Task: estimate the r²SCAN shifted to the HSE06 gap + SOC result for Ca3Bi2 in R-3c.
Answer: long-wavelength index of refraction 3.03, ion-clamped dielectric constant 9.21, real refractive index (589 nm) 3.65, birefringence in the long-wavelength limit 0.064, optical anisotropy Δn (589 nm) 0.106 and lowest photon energy with direct absorption coefficient α_dir ≥ 1 μm⁻¹ 1.10 eV

Task: estimate the r²SCAN+rVV10 shifted to the HSE06 gap result for CsLi2TeCl in No. 107.
Answer: long-wavelength index of refraction 1.93, ion-clamped dielectric constant 3.74, real refractive index (589 nm) 2.01, birefringence in the long-wavelength limit 0.011, optical anisotropy Δn (589 nm) 0.016 and Abbe no. 18